Computed values

crystal	case	theory	remark	result
pristine C54 TiSi₂(001)	W atom (bonded to 4 N, and to 2 Si of the surface) of intact adsorbed W(NtBu)2(NMe2)2, coverage 0.64 × 10¹⁴ cm⁻²	RPBE ΔSCF on r²SCAN+rVV10 geometries	not checked against measurements; the thin slab distorts; the surface is metastable, as it has a lower form; partly dissociated, with a bond stretched by over 18%; a bond of the surface opens; less sure for a transition metal in a compound	core-level W 4f7/2 binding-energy shift (relative to W bonded to 4 N in gaseous W(NtBu)2(NMe2)2, after adding the adsorbate-free surface's work function) -2.22 eV
bare CoSi2(111), ending in a Si-Co-Si trilayer	W atom (in Cl2OW; bonded to O and 2 Cl, and to 3 Si and 3 Co of the surface) of reacted WOCl4 (split into Cl2OW (on Co and Si), Cl (on Si) and Cl (on Co and Si)), coverage 0.91 per nm²	RPBE ΔSCF on r²SCAN+rVV10 geometries	not checked against measurements; other products may be lower; less sure for a transition metal in a compound	EB(W 4f7/2) + φ(adsorbate-free surface) − EB(W 4f7/2 of gaseous WOCl₄, site bonded to O and 4 Cl) -5.48 eV